Simulation summary

ScNbAs (P4/nmm), Ta substituting for Nb, 1 in 8 by r2SCAN+SOC => D(E) averaged from about 0.4 eV below to about 0.4 eV above E$_F$ 0.593 states/eV per atom
Nb$_3$S$_4$ (P6$_3$/m, No. 176) by HSE12 => D(E) averaged from about 0.4 eV below to about 0.4 eV above E$_F$ 0.269 states/eV per atom
YZnSn (P6$_3$/mmc, No. 194), La on the Y site (next to 6 Zn), 1 out of 12 by HSE06 => D(E) averaged from about 0.4 eV below to about 0.4 eV above E$_F$ 0.151 states/eV per atom
La2CuO4 (Cmce) by HISS => D(E) averaged from about 0.4 eV below to about 0.4 eV above E$_F$ 0.103 states/eV per atom
Sc$_3$Ir$_2$NiSn$_3$ (P$\bar{6}$2m, No. 189), In on the Sn site, In doping level: 16.7% by vdW-DF-cx => D(E) averaged from about 0.4 eV below to about 0.4 eV above E$_F$ 0.424 states/eV per atom
BaRhIrSn2 (P4/nmm), neutral Sn-on-Rh antisite, 30-atom cell by HSE06 => D(E) averaged from about 0.4 eV below to about 0.4 eV above E$_F$ 0.499 states/eV per atom
Au$_4$In$_3$Sb (I4/mmm, No. 139), Al on the In site (site 1 of 2), 1 out of 12 by r2SCAN (remark: doubtful) => D(E) averaged from about 0.4 eV below to about 0.4 eV above E$_F$ 0.316 states/eV per atom
IrPt$_3$Ge$_4$ (Pm, No. 6), neutral Ir-on-Pt antisite (site 2 of 3), supercell size: 32 atoms by r2SCAN => D(E) averaged from about 0.4 eV below to about 0.4 eV above E$_F$ 0.247 states/eV per atom